| compound | symmetry | case | functional | cell volume per atom [Å3/atom] |
|---|---|---|---|---|
| Zr5C4 | R-3m | - | PBEsol | 14 |
| monoclinic Ba<sub>8</sub>Pd<sub>8</sub>Zn<sub>8</sub>H | Cm | NM calculation | r2SCAN | 25 |
| Ag2HgSnTe2Se2 | P1 | no spin | r2SCAN+rVV10 | 30 |
| cubic MgZr<sub>63</sub> | Im-3m | - | r2SCAN | 23 |
| orthorhombic La<sub>2</sub>CuGe<sub>6</sub> | Amm2 | - | r2SCAN | 21 |
| Pr2Pd2Cd | P4/mbm | - | r2SCAN | 24 |
| half-Heusler VCoSb | - | - | r2SCAN | 16 |
| InGeSe3 | P-31m | - | vdW-DF3-opt2 | 26 |